* atomic C on the Si-terminated C54-TiSi2(111) surface precovered with 13.2 Si atoms/nm², surface cell area 1.36 nm²: RPBE//rev-vdW-DF2 (remark: the same calculation in rev-vdW-DF2 missed its lab check on clean surfaces; the surface itself rearranges; the search may have missed a lower arrangement of the layer) ΔE_ads relative to the clean surface (positive = weaker adsorption) -0.03 eV
* gas-phase dissociation Rh(MeCp)(C2H4)2 → Rh(C2H4)2 + MeCp: r2SCAN-D4//ωB97X-D3(BJ) (remark: not checked against measurements) BDE at 0 K 3.40 eV
* ZrC (Fm-3m), cleavage along the (211) plane, a cut that shares one atomic plane's atoms between the two sides, with C outermost on one side and Zr on the other: r2SCAN (remark: r2SCAN probably overstates the clean faces' magnetism; this cut was chosen for its relaxed work, and a flat one may break fewer bonds) cohesive stress at a rigid separation of 1.05 Å 48.4 GPa, cohesive stress at a rigid separation of 1.4 Å 37.0 GPa, cohesive stress at a rigid separation of 1.9 Å 22.4 GPa, cohesive stress at a rigid separation of 2.6 Å 7.70 GPa, cohesive stress at a rigid separation of 3.6 Å 1.93 GPa
* AlN (P6_3mc), cleavage along a (10-10) plane decorated with Li interstitials, B4 structure, planar density of lithium atoms 1.62/nm², equivalent to 1 in 4 primitive cells of the plane, zero net cell charge, atomic layers 1.79 Å apart at the cleavage plane, each half ending in Al and N: r2SCAN+rVV10 on r2SCAN geometries (remark: not checked against measurements) rigid ΔW_sep per Li atom (doped minus pure crystal) -3.98 eV, peak cohesive stress in unrelaxed cleavage, approximated by the stress at r2SCAN's peak-stress opening 39.5 GPa, relative change in cohesive strength vs. the pure crystal (estimated at the r2SCAN peak-stress separation) -12.8 %
* two-atom system of uncharged He and W in free space, lowest-lying electronic state obtained: scalar-relativistic r2SCAN E(next) − E(lowest) for the electron configurations found at R = 0.35 Å 0.45 eV, E(next) − E(lowest) for the electron configurations found at R = 0.4 Å 0.49 eV, E(next) − E(lowest) for the electron configurations found at R = 0.45 Å 0.35 eV, E(next) − E(lowest) for the electron configurations found at R = 0.5 Å 0.19 eV, E(next) − E(lowest) for the electron configurations found at R = 0.6 Å 0.08 eV, E(next) − E(lowest) for the electron configurations found at R = 0.7 Å 0.01 eV
* orthorhombic RhSi: r2SCAN + spin-orbit coupling + Boltzmann transport (remark: the same calculation in r2SCAN missed its lab check) electron-phonon resistivity at 295 K along [100] 251 μΩ cm, phonon-limited electrical resistivity along b at 295 K 25.6 μΩ cm, ρph along the c axis at 295 K 68.7 μΩ cm, average electrical resistivity over crystal directions at 295 K, phonon scattering only 52.0 μΩ cm
* insertion channel of the gas-phase SiH2 + AlF3 reaction leading to Al(SiH2F)F2: PBE0-D3(BJ)//ωB97X-D3(BJ) (remark: the same calculation in ωB97M-V missed its lab check on activation energies) ΔHTS (298 K, singlet, step 2 of 2, vs. separated reactants) -151.0 kJ/mol
* Zr3P (P4_2/n): RPBE//rev-vdW-DF2 (remark: not checked against measurements) E_form (from solid Zr and black phosphorus) -0.87 eV per atom
* monoclinic HfO2, Au-for-Hf substitution, charge +1, atom: Au with 6 O at 1.97 to 2.11 Å, part of the defect: HSE06 ΔSCF on r2SCAN geometries (remark: such values missed their lab check, which had only other elements; the frozen core may make Au's shifts too large) ΔEB(Au 4f) relative to Au_Hf (q = -3) 5.60 eV
* gaseous Ir(O)H, name: hydridooxoiridium: binary-encounter-Bethe (BEB) theory on Hartree-Fock orbitals with an ωB97M-V threshold (remark: not checked against measurements; Hartree-Fock's electronic state may differ from DFT's) total electron-impact ionization cross section Q_ion(70 eV) 7.32 Å², total electron-impact ionization cross section Q_ion(100 eV) 7.26 Å², total electron-impact ionization cross section Q_ion(200 eV) 6.01 Å², total electron-impact ionization cross section Q_ion(500 eV) 3.67 Å², total electron-impact ionization cross section Q_ion(1000 eV) 2.26 Å²
* amorphous Ga-Zn mixed oxide with a molar Ga-to-Zn ratio of 1:2, O atom (neighbours Ga at 1.84 Å (which has 4 O), Zn at 1.93 Å (3 O), Zn at 2.14 Å (4 O); 2.18 Å from the defect) at an O vacancy holding one H (charge 0; as H on metal; the missing O was bonded to 1 Ga and 2 Zn; nearest metals Ga at 1.8 Å, Zn at 1.9 Å, Zn at 2.1 Å, Zn at 3.0 Å and Ga at 3.4 Å): HSE06 on r2SCAN geometries (remark: not checked against measurements; a learned potential made the glass; this form is never the stable one in HSE06) A_iso(¹⁷O) -35.2 MHz, smallest-magnitude principal component of the oxygen-17 hyperfine interaction -25.2 MHz, ¹⁷O HFC tensor principal value of intermediate magnitude -25.5 MHz, largest-magnitude ¹⁷O A-tensor principal component -54.9 MHz
* gas-phase dissociative ionization e⁻ + GaMe(NHtBu) → GaMe⁺ + NHtBu + 2 e⁻: r2SCAN-D4//ωB97X-D3(BJ) (remark: not checked against measurements) thermochemical threshold at 0 K 9.64 eV
* the reaction Ir(MeCp)(cod)(g) + 14 HCOOH(g) → Ir(s) + 28 CO(g) + 47/2 H2(g), cod: 1,5-cyclooctadiene: r2SCAN+rVV10//rev-vdW-DF2 (remark: this method missed its lab check, putting depositions too far uphill) reaction energy without zero-point or thermal corrections 37.84 eV, Gibbs free energy change at 200 °C for gaseous reactants and products each at 1 bar 7.32 eV, Gibbs free energy change at 300 °C for gaseous reactants and products each at 1 bar 2.24 eV, Gibbs free energy change at 400 °C for gaseous reactants and products each at 1 bar -2.88 eV
* wurtzite AlN with Zn on 8.33% of the cation sites and Ti on 8.33% of the cation sites, (0001) film at -1% biaxial strain, one quasi-random Al40Zn4Ti4N48 cell: r2SCAN+rVV10 mean in-plane Born effective charge of N (plane normal to c) -2.59 e, mean transverse (Born) effective charge Z*T of N for displacement and polarization along c -2.79 e
* amorphous-phase InGaZnO4, O atom (neighbours Zn at 1.87 Å (which has 4 O), In at 2.08 Å (5 O), In at 2.16 Å (6 O), Zn at 2.32 Å (4 O); 2.36 Å from the defect) at an O vacancy holding two H (charge +1; as two H on metals; the missing O was bonded to 2 In, 1 Ga and 1 Zn; nearest metals Ga at 2.1 Å, In at 2.2 Å, Zn at 2.3 Å, In at 2.5 Å and Zn at 3.2 Å): HSE06 on r2SCAN geometries (remark: a learned potential made the glass; the structure isn't a minimum in HSE06; this form is never the stable one in HSE06) A_iso(¹⁷O) -48.0 MHz, smallest-magnitude principal component of the oxygen-17 hyperfine interaction -14.0 MHz, ¹⁷O HFC tensor principal value of intermediate magnitude -14.0 MHz, largest-magnitude ¹⁷O A-tensor principal component -116 MHz
* gaseous Ni(EtCp), name: (ethylcyclopentadienyl)nickel: ωB97M-V//ωB97X-D3(BJ) (remark: not checked against measurements) EA_v 0.51 eV